1. Ni2PdBi4 (space group C2/m): r2SCAN imaginary part of the dielectric constant due to interband transitions at 0.5 eV 106, imaginary part of the dielectric constant due to interband transitions at 0.75 eV 65, imaginary part of the dielectric constant due to interband transitions at 1 eV 49, imaginary part of the dielectric constant due to interband transitions at 1.25 eV 37, imaginary part of the dielectric constant due to interband transitions at 1.5 eV 27, imaginary part of the dielectric constant due to interband transitions at 2 eV 20
2. Cu3 F12 K1 Li4 (space group #204): r2SCAN imaginary part of the dielectric constant due to interband transitions at 0.5 eV 0.00, imaginary part of the dielectric constant due to interband transitions at 0.75 eV 0.00, imaginary part of the dielectric constant due to interband transitions at 1 eV 0.23, imaginary part of the dielectric constant due to interband transitions at 1.25 eV 0.18, imaginary part of the dielectric constant due to interband transitions at 1.5 eV 0.12, imaginary part of the dielectric constant due to interband transitions at 2 eV 0.05
3. Bi1 O4 Te1 (space group #15): r2SCAN imaginary part of the dielectric constant due to interband transitions at 0.5 eV 9.6, imaginary part of the dielectric constant due to interband transitions at 0.75 eV 8.3, imaginary part of the dielectric constant due to interband transitions at 1 eV 2.7, imaginary part of the dielectric constant due to interband transitions at 1.25 eV 1.2, imaginary part of the dielectric constant due to interband transitions at 1.5 eV 0.71, imaginary part of the dielectric constant due to interband transitions at 2 eV 0.66
4. Al1 Se4 Te1 (space group #10): r2SCAN+rVV10 imaginary part of the dielectric constant due to interband transitions at 0.5 eV 4.6, imaginary part of the dielectric constant due to interband transitions at 0.75 eV 5.2, imaginary part of the dielectric constant due to interband transitions at 1 eV 4.9, imaginary part of the dielectric constant due to interband transitions at 1.25 eV 2.9, imaginary part of the dielectric constant due to interband transitions at 1.5 eV 3.8, imaginary part of the dielectric constant due to interband transitions at 2 eV 7.6
5. Ag1 Li2 Sn2 (space group #141): r2SCAN imaginary part of the dielectric constant due to interband transitions at 3 eV 18, imaginary part of the dielectric constant due to interband transitions at 5 eV 5.1
6. Ag1 Mg1 Sc1 Y1 (space group #216): r2SCAN imaginary part of the dielectric constant due to interband transitions at 0.5 eV 43, imaginary part of the dielectric constant due to interband transitions at 0.75 eV 26, imaginary part of the dielectric constant due to interband transitions at 1 eV 18, imaginary part of the dielectric constant due to interband transitions at 1.25 eV 18, imaginary part of the dielectric constant due to interband transitions at 1.5 eV 15, imaginary part of the dielectric constant due to interband transitions at 2 eV 8.7
7. Ba1 Pd5 (space group #191): r2SCAN imaginary part of the dielectric constant due to interband transitions at 0.5 eV 35, imaginary part of the dielectric constant due to interband transitions at 0.75 eV 32, imaginary part of the dielectric constant due to interband transitions at 1 eV 28, imaginary part of the dielectric constant due to interband transitions at 1.25 eV 31, imaginary part of the dielectric constant due to interband transitions at 1.5 eV 30, imaginary part of the dielectric constant due to interband transitions at 2 eV 16
8. In6 Ir1 Mg2 Sc2 (space group #123): r2SCAN imaginary part of the dielectric constant due to interband transitions at 3 eV 14, imaginary part of the dielectric constant due to interband transitions at 5 eV 7.1
9. A15 Mo3Al (space group Pm-3n): r2SCAN imaginary part of the dielectric constant due to interband transitions at 3 eV 25, imaginary part of the dielectric constant due to interband transitions at 5 eV 13
10. Ni1 Pt1 Sc1 Y1 (space group #216): r2SCAN imaginary part of the dielectric constant due to interband transitions at 0.5 eV 29, imaginary part of the dielectric constant due to interband transitions at 0.75 eV 13, imaginary part of the dielectric constant due to interband transitions at 1 eV 15, imaginary part of the dielectric constant due to interband transitions at 1.25 eV 14, imaginary part of the dielectric constant due to interband transitions at 1.5 eV 9.2, imaginary part of the dielectric constant due to interband transitions at 2 eV 9.0
11. Cr1 Pt1 Zr2 (space group #123): r2SCAN imaginary part of the dielectric constant due to interband transitions at 3 eV 16, imaginary part of the dielectric constant due to interband transitions at 5 eV 11
12. Ca1 Pt1 Sn4 (space group #11): r2SCAN imaginary part of the dielectric constant due to interband transitions at 0.5 eV 105, imaginary part of the dielectric constant due to interband transitions at 0.75 eV 84, imaginary part of the dielectric constant due to interband transitions at 1 eV 55, imaginary part of the dielectric constant due to interband transitions at 1.25 eV 40, imaginary part of the dielectric constant due to interband transitions at 1.5 eV 35, imaginary part of the dielectric constant due to interband transitions at 2 eV 22
13. Mg1 Sr1 (space group #221): r2SCAN imaginary part of the dielectric constant due to interband transitions at 0.5 eV 55, imaginary part of the dielectric constant due to interband transitions at 0.75 eV 19, imaginary part of the dielectric constant due to interband transitions at 1 eV 12, imaginary part of the dielectric constant due to interband transitions at 1.25 eV 8.1, imaginary part of the dielectric constant due to interband transitions at 1.5 eV 8.2, imaginary part of the dielectric constant due to interband transitions at 2 eV 12
14. Cu1 Pd4 Ta1 (space group #12): r2SCAN imaginary part of the dielectric constant due to interband transitions at 3 eV 24, imaginary part of the dielectric constant due to interband transitions at 5 eV 7.6
15. Ba2 Ca3 Zn2 (space group #65): r2SCAN imaginary part of the dielectric constant due to interband transitions at 0.5 eV 45, imaginary part of the dielectric constant due to interband transitions at 0.75 eV 36, imaginary part of the dielectric constant due to interband transitions at 1 eV 41, imaginary part of the dielectric constant due to interband transitions at 1.25 eV 21, imaginary part of the dielectric constant due to interband transitions at 1.5 eV 14, imaginary part of the dielectric constant due to interband transitions at 2 eV 6.9
16. Mn2 Pt1 Zn1 (space group #216): r2SCAN imaginary part of the dielectric constant due to interband transitions at 0.5 eV 42, imaginary part of the dielectric constant due to interband transitions at 0.75 eV 25, imaginary part of the dielectric constant due to interband transitions at 1 eV 12, imaginary part of the dielectric constant due to interband transitions at 1.25 eV 12, imaginary part of the dielectric constant due to interband transitions at 1.5 eV 15, imaginary part of the dielectric constant due to interband transitions at 2 eV 13
17. Sr2PdZn (space group R3m): r2SCAN+rVV10 imaginary part of the dielectric constant due to interband transitions at 0.5 eV 56, imaginary part of the dielectric constant due to interband transitions at 0.75 eV 36, imaginary part of the dielectric constant due to interband transitions at 1 eV 18, imaginary part of the dielectric constant due to interband transitions at 1.25 eV 12, imaginary part of the dielectric constant due to interband transitions at 1.5 eV 15, imaginary part of the dielectric constant due to interband transitions at 2 eV 5.7
18. Al1 Au4 Ca2 Si3 (space group #115): r2SCAN imaginary part of the dielectric constant due to interband transitions at 0.5 eV 40, imaginary part of the dielectric constant due to interband transitions at 0.75 eV 27, imaginary part of the dielectric constant due to interband transitions at 1 eV 19, imaginary part of the dielectric constant due to interband transitions at 1.25 eV 15, imaginary part of the dielectric constant due to interband transitions at 1.5 eV 12, imaginary part of the dielectric constant due to interband transitions at 2 eV 10
19. Ag4 Sr1 Y3 (space group #123): r2SCAN imaginary part of the dielectric constant due to interband transitions at 0.5 eV 53, imaginary part of the dielectric constant due to interband transitions at 0.75 eV 44, imaginary part of the dielectric constant due to interband transitions at 1 eV 19, imaginary part of the dielectric constant due to interband transitions at 1.25 eV 9.6, imaginary part of the dielectric constant due to interband transitions at 1.5 eV 5.4, imaginary part of the dielectric constant due to interband transitions at 2 eV 5.1
20. VMoSi (space group P-62m): r2SCAN imaginary part of the dielectric constant due to interband transitions at 3 eV 23, imaginary part of the dielectric constant due to interband transitions at 5 eV 11
21. C1 N1 Zr6 (space group #163): r2SCAN imaginary part of the dielectric constant due to interband transitions at 3 eV 11, imaginary part of the dielectric constant due to interband transitions at 5 eV 8.4
22. S2 V1 (space group #186): r2SCAN+rVV10 imaginary part of the dielectric constant due to interband transitions at 0.5 eV 29, imaginary part of the dielectric constant due to interband transitions at 0.75 eV 24, imaginary part of the dielectric constant due to interband transitions at 1 eV 28, imaginary part of the dielectric constant due to interband transitions at 1.25 eV 20, imaginary part of the dielectric constant due to interband transitions at 1.5 eV 10, imaginary part of the dielectric constant due to interband transitions at 2 eV 16
23. D022 VNi3 (space group I4/mmm): r2SCAN imaginary part of the dielectric constant due to interband transitions at 3 eV 19, imaginary part of the dielectric constant due to interband transitions at 5 eV 6.1
24. Al1 In8 La2 (space group #123): r2SCAN imaginary part of the dielectric constant due to interband transitions at 3 eV 9.9, imaginary part of the dielectric constant due to interband transitions at 5 eV 5.7
25. Sr6Sn2NS (space group Fm-3m): r2SCAN+rVV10 imaginary part of the dielectric constant due to interband transitions at 3 eV 12, imaginary part of the dielectric constant due to interband transitions at 5 eV 2.9
26. Au6 La2 Si3 (space group #189): r2SCAN imaginary part of the dielectric constant due to interband transitions at 3 eV 12, imaginary part of the dielectric constant due to interband transitions at 5 eV 7.3
27. Mn1 Ru2 Ti1 (space group #123): r2SCAN imaginary part of the dielectric constant due to interband transitions at 3 eV 26, imaginary part of the dielectric constant due to interband transitions at 5 eV 14
28. Al2 Ga1 Pt1 Sr1 (space group #107): r2SCAN imaginary part of the dielectric constant due to interband transitions at 3 eV 10, imaginary part of the dielectric constant due to interband transitions at 5 eV 5.8
29. YRh2Ge2 (space group P4/nmm): r2SCAN imaginary part of the dielectric constant due to interband transitions at 0.5 eV 60, imaginary part of the dielectric constant due to interband transitions at 0.75 eV 50, imaginary part of the dielectric constant due to interband transitions at 1 eV 42, imaginary part of the dielectric constant due to interband transitions at 1.25 eV 27, imaginary part of the dielectric constant due to interband transitions at 1.5 eV 18, imaginary part of the dielectric constant due to interband transitions at 2 eV 15
30. Hf3 Rh3 Zr2 (space group #71): r2SCAN imaginary part of the dielectric constant due to interband transitions at 3 eV 14, imaginary part of the dielectric constant due to interband transitions at 5 eV 11
31. Au1 Mg3 Pd12 (space group #123): r2SCAN imaginary part of the dielectric constant due to interband transitions at 0.5 eV 107, imaginary part of the dielectric constant due to interband transitions at 0.75 eV 55, imaginary part of the dielectric constant due to interband transitions at 1 eV 32, imaginary part of the dielectric constant due to interband transitions at 1.25 eV 25, imaginary part of the dielectric constant due to interband transitions at 1.5 eV 20, imaginary part of the dielectric constant due to interband transitions at 2 eV 15
32. HfZr12Al3 (space group P4/mmm): r2SCAN imaginary part of the dielectric constant due to interband transitions at 3 eV 15, imaginary part of the dielectric constant due to interband transitions at 5 eV 7.1